crystal & space group & case & method & remark & result \\
\hline
MgTa2Pd9 & P4/mmm & Sc substituting for Ta, 1 in 8 & r2SCAN & doubtful & density of electronic states g(E) within roughly 0.4 eV on either side of the Fermi level 0.171 states/eV per atom \\
EuAl2Ge2 & P-3m1 & - & HSE06 & - & density of electronic states g(E) within roughly 0.4 eV on either side of the Fermi level 0.113 states/eV per atom; DOS spin polarization near EF 44.73 %; highest spin moment of any atom 6.925 μB \\
Hf3Al2 & P42/mnm & - & LDA & - & density of electronic states g(E) within roughly 0.4 eV on either side of the Fermi level 0.946 states/eV per atom \\
Cr4Ga & I4/m & V substituting for Cr, 5% V & HISS & doubtful: the average over energy may be far from the value at the Fermi level itself, and can even change the other way & density of electronic states g(E) within roughly 0.4 eV on either side of the Fermi level 0.368 states/eV per atom \\
Nb2Si3C5 & P3m1 & neutral C vacancy (VC) (site 1 of 5), 40-atom cell & LDA & - & density of electronic states g(E) within roughly 0.4 eV on either side of the Fermi level 0.336 states/eV per atom \\
HfW2Fe9 & R-3m & neutral W vacancy, 36-atom cell & PBEsol & - & density of electronic states g(E) within roughly 0.4 eV on either side of the Fermi level 1.218 states/eV per atom; DOS spin polarization near EF -4.16 %; total magnetic moment per cell 29.73 μB; highest spin moment of any atom 1.587 μB \\
IrAg2CuAl4 & P3m1 & - & LDA & - & density of electronic states g(E) within roughly 0.4 eV on either side of the Fermi level 0.246 states/eV per atom \\
ordered NbMoS3.5Se0.5 & P3m1 & As dopant on a S site (AsS) (site 1 of 7), 1 in 21 & BEEF-vdW & - & density of electronic states g(E) within roughly 0.4 eV on either side of the Fermi level 0.403 states/eV per atom \\
AgCu2O4 & C2/c & - & PBEsol & - & density of electronic states g(E) within roughly 0.4 eV on either side of the Fermi level 0.427 states/eV per atom \\
Nb3CrAl2C2 & P3m1 & - & HISS & - & density of electronic states g(E) within roughly 0.4 eV on either side of the Fermi level 0.263 states/eV per atom \\
V2MoCr & P4/mmm & - & HSE06 & - & density of electronic states g(E) within roughly 0.4 eV on either side of the Fermi level 0.709 states/eV per atom \\
Ti5Ge3N & P63/mcm & neutral N-on-Ge antisite, 36-atom cell & PBEsol & - & density of electronic states g(E) within roughly 0.4 eV on either side of the Fermi level 0.601 states/eV per atom \\
Mo2PtAl9 & R3 & neutral Mo vacancy (VMo) (next to 12 Al), 48-atom cell & TASK & - & density of electronic states g(E) within roughly 0.4 eV on either side of the Fermi level 0.388 states/eV per atom \\
ordered Hf0.75Zr0.25N & P-6m2 & neutral Hf vacancy (VHf) (site 2 of 2), 32-atom cell & PBEsol & - & density of electronic states g(E) within roughly 0.4 eV on either side of the Fermi level 0.256 states/eV per atom \\
L12 Pt3Sn & Pm-3m & Ca dopant on a Sn site (CaSn), 1 in 8 & rev-vdW-DF2 & - & density of electronic states g(E) within roughly 0.4 eV on either side of the Fermi level 0.431 states/eV per atom \\
Ba2Zn & I4/mmm & - & r2SCAN & - & density of electronic states g(E) within roughly 0.4 eV on either side of the Fermi level 0.927 states/eV per atom \\
Ti2AlC MAX phase & - & Sc dopant on a Ti site (ScTi), 25% Sc & MS-PBEl & - & density of electronic states g(E) within roughly 0.4 eV on either side of the Fermi level 0.448 states/eV per atom \\
U2RhC2 & I4/mmm & Si dopant on a C site (SiC), 1 in 10 & HSE06 & - & density of electronic states g(E) within roughly 0.4 eV on either side of the Fermi level 0.380 states/eV per atom; DOS spin polarization near EF 29.27 %; total magnetic moment per cell 12.23 μB; highest spin moment of any atom 1.754 μB \\
Ti2VSi2 & P4/mbm & - & r2SCAN & - & density of electronic states g(E) within roughly 0.4 eV on either side of the Fermi level 0.567 states/eV per atom \\
Mg4Au2Sn & R-3m & neutral Mg vacancy (VMg) (11-fold site), 28-atom cell & r2SCAN & - & density of electronic states g(E) within roughly 0.4 eV on either side of the Fermi level 0.335 states/eV per atom \\
epsilon-tungsten hemicarbide & - & Na dopant on a W site (NaW), 1 in 18 & vdW-DF-C09 & - & density of electronic states g(E) within roughly 0.4 eV on either side of the Fermi level 0.465 states/eV per atom \\
Mg3YLu3Co2 & Pm & - & r2SCAN & - & density of electronic states g(E) within roughly 0.4 eV on either side of the Fermi level 0.793 states/eV per atom; ΔH_mix relative to Mg3Y4Co2 (P2/m) and Mg3Lu4Co2 (P2/m) 5.806 meV/atom \\
neptunium monoarsenide (NpAs) & Fm-3m & P dopant on an As site (PAs), 1 in 16 & PBEsol & - & density of electronic states g(E) within roughly 0.4 eV on either side of the Fermi level 3.134 states/eV per atom; DOS spin polarization near EF 89.88 %; total magnetic moment per cell 60.8 μB; highest spin moment of any atom 3.366 μB \\
La3CSb & Pm-3m & Sr dopant on a La site (SrLa), 1 in 24 & HSE06 & - & density of electronic states g(E) within roughly 0.4 eV on either side of the Fermi level 0.560 states/eV per atom \\